Calculated properties

When gaseous Re(OH)3 (name: trihydroxorhenium) is calculated with binary-encounter-Bethe (BEB) theory on G0W0 levels//ωB97X-D3(BJ) (remark: not checked against measurements), the total electron-impact ionization cross section Q_ion(50 eV) is 11.7 Å², the total electron-impact ionization cross section Q_ion(70 eV) is 12.4 Å², the total electron-impact ionization cross section Q_ion(100 eV) is 12.3 Å², the total electron-impact ionization cross section Q_ion(200 eV) is 10.2 Å², the total electron-impact ionization cross section Q_ion(500 eV) is 6.22 Å² and the total electron-impact ionization cross section Q_ion(1000 eV) is 3.83 Å².
We ran rev-vdW-DF2 on the band of the antisymmetric Hf-N stretch of NH2 bonded to Hf (mixed with the rock of NH2 bonded to Hf; one mode per cell) at the reacting site after the step N-Hf(NH2)(NEtMe)2* + NH3 → N-Hf(NH2)2(NEtMe)* + HNEtMe (earlier: Hf(NEtMe)4 binds at N-H and loses NEtMe as HNEtMe, then NH3 replaces the grafted group's NEtMe with NH2, releasing HNEtMe) on β-Si3N4(0001) with 6.0 NH2 and 6.0 NH per nm² (1.5 nm² cell) (remark: not checked against measurements; the product may have lower forms; less sure, as it couples to atoms that were held) and found that its infrared intensity I⊥ (per cell, field perpendicular to the surface plane) is 0.1 km/mol.
When the intermediate in the aqueous cleavage of the Si-H bond of Si(OH)-H on an edge of a ten-atom cage cut from silicon and capped with H, as on a (100) face (a cluster model of silicon) by NH2O⁻ (3 further explicit waters, etchant at 1 mol/L, associative path; at this point: adduct) is calculated with B3LYP-D4/C-PCM, the length of the Si–H bond to the leaving group is 1.501 Å.
We ran r²SCAN+rVV10//rev-vdW-DF2 on C2H5 adsorbate on Ru(0001) with a preadsorbed chd density of 1.9 nm⁻² (1.59 nm² cell, chd: 1,3-cyclohexadiene) (remark: the same calculation in rev-vdW-DF2 missed its lab check on clean surfaces) and found that its ΔE_form (ref. CH4(g) and H2(g)) is 0.97 eV.
When neutral aqueous hydrolysis of GeH2(SiH3)–SiH3 (a cluster mimicking SiGe) at the Ge–Si bond (cluster-continuum, 1 added explicit waters, pure H2O, direct pathway without adduct intermediate) is calculated with ωB97M-V/C-PCM//B3LYP-D4 (remark: this method missed its lab check; ωB97M-V's barriers for Ge and SiGe are far above those from measured etch rates), the activation free energy at 25 °C (largest rise from the reactants or any earlier minimum) is 210.1 kJ/mol and the log10 of the per-bond transition state theory rate in s⁻¹ at 25 °C in pure H2O is -24.0.
When a C atom (bonded to 3 H and N; one of 8 alike) of intact adsorbed Zr(NMe2)4 on (101) facet of SiO2 in the α-cristobalite phase capped with 4.9 F per nm² (θ = 0.61 nm⁻²) is calculated with r²SCAN+rVV10 (remark: at best metastable, as a reacted form is lower), the d_min(C–H) is 1.09 Å, the distance from C to its farthest bonded H neighbor is 1.10 Å, the d(C–N) is 1.45 Å and the z coordinate relative to the highest non-hydrogen atom of the slab without adsorbate is 2.5 Å.
When an ordered monolayer of the thiol C6H6S (R-SH → RS* + ½ H2, R = phenyl) on bare CoSi2(111), ending in a Si-Co-Si trilayer (4.1 molecules per square nanometre, with 2 in the computational cell) is calculated with r²SCAN+rVV10 on rev-vdW-DF2 geometries (remark: this kind of calculation missed its lab check; such changes were mostly too negative), the work-function modification Δϕ due to the coating is -1.91 eV.
We ran LDA on r²SCAN+rVV10 geometries on a shorted metal-ferroelectric-metal structure of Pca2_1 Hf0.5Zr0.5O2(001) with Mo(110) as top and bottom electrodes (8 cation planes thick, ordered alloy, bcc Mo strained to fit the film, abrupt single-domain model, polarization counted from cubic fluorite, with 1/2 O added and 1/2 H added for each outermost cation at its top interface, polarized away from the top interface) (remark: not checked against measurements) and found that its electric field in the film perpendicular to the interfaces (positive in the polarisation direction) is -1.3 MV/cm.
We ran HISS + one-dimensional multiphonon theory with HSE06 coupling on an indium-on-phosphorus antisite (In(P)) in zinc-blende InP (μ_tot(q = +4) = 0 μB, μ_tot(q = +3) = 1 μB) (remark: one charge is never the lowest (negative U); the carrier changes its orbital on the way; from an extrapolated curve; other routes probably dominate; such values missed their lab check badly, and real capture can be far faster) and found that its direct multiphonon electron capture cross-section at room temperature, charge state +4 is 1.1e-21 cm².
We ran transition-state theory on PBEsol with r²SCAN+rVV10's prefactor on an individual Zn atom on the (110) surface of Nb (remark: the same calculation in r2SCAN+rVV10 missed its lab check on barriers) and found that its surface-diffusion hop rate per path, lowest-barrier direction, 25 °C is 3e+09 s⁻¹, its surface-diffusion hop rate per path, lowest-barrier direction, 100 °C is 1e+10 s⁻¹ and its surface-diffusion hop rate per path, lowest-barrier direction, 250 °C is 4.1e+10 s⁻¹.
When an O atom (bonded to 2 Ga and 1 Zn; 1.61 Å from the defect) at interstitial H (charge +1; as a hydroxyl; nearest metals Zn at 2.4 Å, Zn at 2.4 Å, In at 2.5 Å, In at 2.6 Å and Ga at 2.7 Å) in amorphous multicomponent oxide with In, Ga and Zn cations in a mole ratio of 2:1:2 is calculated with DFT-r2SCAN (remark: not checked against measurements; a learned potential made the glass; without the cell's charged background, about 0.2 eV higher per unit of positive charge; with the core hole its sign may differ), the initial-state ΔBE(O 1s) vs. the O mean in the defect-free film is 0.92 eV and the O 1s BE shift (initial state only, same atom, defective minus pristine) is 0.63 eV.
We ran r²SCAN ΔSCF on HSE06 geometries on an added O atom (bonded to 3 Ga at 1.88 to 1.89 Å; 1.1 Å into the GaN from the interface at the N face (000-1) of GaN) at an N dangling bond (backed by three Ga) with O in place of the N (charge 0; 1.1 Å into the GaN from the interface at the N face (000-1) of GaN) in a stack of slab of GaN with SiO2-covered polar faces (remark: atoms' shifts narrowly missed their lab check; one small model of the interface; includes this model's interface dipole) and found that its O 1s chemical shift from the average binding energy in the bulk-like region of the amorphous SiO2 in the absence of the defect is -0.58 eV.
We ran r²SCAN+rVV10//rev-vdW-DF2 on RuF5* on CsCl-structured RuSi(110), Ru/Si-terminated, precovered with 14.4 Si nm⁻² (simulation cell of 0.97 nm² in the surface plane) (remark: the same calculation in rev-vdW-DF2 missed its lab check on clean surfaces; an adsorbed state may be short-lived; it may split as it lands) and found that its adsorption energy E_ads (negative = bound) is -5.37 eV.
When the oxygen-zinc pair (O(N)–Zn(Al)) in w-AlN (charge 0, atom: Zn with 3 N at 1.96 to 1.98 Å and 1 O at 2.25 Å, part of the defect) is calculated with DFT-r2SCAN, the QTAIM atomic charge of Zn in the ground state is 1.08 e.
When a surface O atom (bonded to 2 Hf, and to Ga of the adsorbate; 0.7 Å below the adsorbate-free surface's top heavy atom) beside the adsorbed product of the step O-H* + O-Ga(OH)2* → (O)2Ga(OH)* + H2O (earlier: GaMe3 binds at O-H and loses Me as CH4, then H2O replaces the grafted group's Me with OH, releasing CH4 (twice)) on hydroxylated monoclinic HfO2 (-111) facet with 2.3 terminal OH and 2.3 μ-OH groups per nm² (θ = 0.76 nm⁻²) is calculated with PBEsol ΔSCF on r²SCAN+rVV10 geometries (remark: its lab check passed, but had no case like this; the product may have lower forms), the O 1s core-level binding energy (CLBE, from the surface's pre-adsorption vacuum level, aligned to one measured peak) is 535.35 eV and the O 1s binding energy shift relative to the substrate peak is 0.00 eV.
We ran r²SCAN with half a core hole on an O atom (neighbours Ga at 1.87 Å (which has 4 O), Ga at 1.93 Å (4 O), Ga at 1.94 Å (5 O)) in amorphous Ga2O3 (defect-free, quenched sample 6, 1 eV broadening, energy scale calibrated to ZnO's measured peak) (remark: not checked against measurements; a learned potential made the glass) and found that its σ_peak (O K-edge absorption, 1st of 2 peaks) is 1.21 Mb and its absolute height of the 2nd of 2 peaks in the oxygen K-edge absorption spectrum is 1.35 Mb.